| compound | space group | functional | result |
|---|---|---|---|
| Sc2Pt4GaSi | Amm2 | r²SCAN | N(E_F) with SOC 0.26 per eV per atom |
| CrMn2B4 | Immm | r²SCAN | J_s 0.72 T; spin polarisation P(E_F) -42 % |
| C6H5N2Cl | P-1 | r²SCAN+rVV10 | electron effective mass at 13° from the a axis 8.6 mₑ; effective mass of electrons (13° from the normal to the a–c plane) 16 mₑ; electron effective mass in a direction tilted 20 degrees from the perpendicular to the ab plane 34 mₑ |
| Cu4AgAu3 | I4/mmm | r²SCAN | N(E_F) with SOC 0.29 per eV per atom |